DFT results

Calculations on Ga4 O12 Sb1 Sc3 (space group No. 3) with hybrid DFT (HSE06) (remark: doubtful: the cell and its end members may not have kept one structure) yield an energy relative to the composition-weighted average of ScGaO3 and SbGaO3 in their Pcca forms of 9.539 meV atom⁻¹.